Calculated properties

crystal  symmetry  case  theory  superconducting temperature by anisotropic Eliashberg theory in r2SCAN, with any correction for spin-orbit coupling [K]
Zr$_{3}$GaO  Cmcm  -  anisotropic Eliashberg theory in r2SCAN  1.0
AlB2  I41/amd  -  anisotropic Eliashberg theory in r2SCAN  0.7
Sr$_{2}$AgO$_{3}$  Immm  spin-orbit: if heavy  anisotropic Eliashberg theory in r2SCAN  0.0
MgSc$_{5}$S$_{6}$  P$\bar{3}$m1  spin-orbit: if heavy  anisotropic Eliashberg theory in r2SCAN  6.0
Tc$_{3}$N  P$\bar{6}$m2  spin-orbit: if heavy  anisotropic Eliashberg theory in r2SCAN  2.8
Sc$_{2}$O  I4$_{1}$/amd  -  anisotropic Eliashberg theory in r2SCAN  0.0
CuBe  R$\bar{3}$m  spin-orbit: if heavy  anisotropic Eliashberg theory in r2SCAN  0.5
Nb$_{13}$Ge$_{3}$  Fm$\bar{3}$  spin-orbit: if heavy  anisotropic Eliashberg theory in r2SCAN  19.2
TiNb$_{2}$Mo$_{3}$Ga$_{2}$  C2  spin-orbit: if heavy  anisotropic Eliashberg theory in r2SCAN  17.9
Ti$_{3}$NbC$_{2}$N$_{2}$  P4/mmm  spin-orbit: if heavy  anisotropic Eliashberg theory in r2SCAN  9.0
Ti$_{2}$CO  R$\bar{3}$m  spin-orbit: if heavy  anisotropic Eliashberg theory in r2SCAN  1.5
LiNb$_{2}$Pd  P4/nmm  spin-orbit: if heavy  anisotropic Eliashberg theory in r2SCAN  4.4
Ti$_{3}$S$_{4}$  P6$_{3}$/m  spin-orbit: if heavy  anisotropic Eliashberg theory in r2SCAN  0.0
ScNb$_{4}$C$_{4}$N  P3m1  -  anisotropic Eliashberg theory in r2SCAN  17.2
CsCl-type LaMg  -  spin-orbit: if heavy  anisotropic Eliashberg theory in r2SCAN  1.8
YSc$_{4}$O  Cmcm  -  anisotropic Eliashberg theory in r2SCAN  0.9
Zr$_{6}$AlO  R$\bar{3}$  -  anisotropic Eliashberg theory in r2SCAN  3.1
Sc6Zr2C6NH  Fm-3m  spin-orbit: if heavy  anisotropic Eliashberg theory in r2SCAN  4.7
Y$_{3}$MgO  Pm$\bar{3}$m  -  anisotropic Eliashberg theory in r2SCAN  0.0
MoTc2Ga  Fm-3m  spin-orbit: if heavy  anisotropic Eliashberg theory in r2SCAN  1.9
V$_{2}$CP MAX phase  -  spin-orbit: if heavy  anisotropic Eliashberg theory in r2SCAN  0.2
CaY$_{2}$Se$_{3}$  P$\bar{3}$m1  -  anisotropic Eliashberg theory in r2SCAN  1.2
CoNi$_{2}$CuSi$_{4}$  R$\bar{3}$m  spin-orbit: if heavy  anisotropic Eliashberg theory in r2SCAN  0.1
ScAsS  P3m1  spin-orbit: if heavy  anisotropic Eliashberg theory in r2SCAN  1.5
V2RuSi  Ama2  spin-orbit: if heavy  anisotropic Eliashberg theory in r2SCAN  0.4
TiNb4BeZn2  I4/mcm  spin-orbit: if heavy  anisotropic Eliashberg theory in r2SCAN  4.5
SrSi$_{2}$  P$\bar{3}$m1  spin-orbit: if heavy  anisotropic Eliashberg theory in r2SCAN  0.0
LiMg$_{6}$B$_{2}$  P$\bar{6}$m2  spin-orbit: if heavy  anisotropic Eliashberg theory in r2SCAN  54.3
MgAl$_{7}$  Fm$\bar{3}$m  spin-orbit: if heavy  anisotropic Eliashberg theory in r2SCAN  0.3
CoCu5AgBe3  P4mm  spin-orbit: if heavy  anisotropic Eliashberg theory in r2SCAN  0.0
Pd2BeSi  P21  spin-orbit: if heavy  anisotropic Eliashberg theory in r2SCAN  0.0
TiNb$_{2}$  P$\bar{3}$m1  spin-orbit: if heavy  anisotropic Eliashberg theory in r2SCAN  17.5